{"formula": "Sc4Pd2CuAg", "sg": "R-3m, rhombohedral", "xc": "r2SCAN meta-GGA", "absorption of a small sphere in water (400 to 700 nm) [μm²/μm³]": 28, "absorption of a small sphere in water (700 to 1350 nm) [μm²/μm³]": 8.2}
{"formula": "La2Ni3GaGe4", "sg": "P-4m2, tetragonal", "xc": "r2SCAN meta-GGA", "unscreened plasma energy of free electrons [eV]": 4.30, "least unscreened plasma energy over polarisations [eV]": 2.50, "lowest plasmon [eV]": 15.12, "sunlight absorbed by an opaque piece [%]": 46, "daylight through a 10 nm film [%]": 29, "width of hyperbolic range [eV]": 0.00}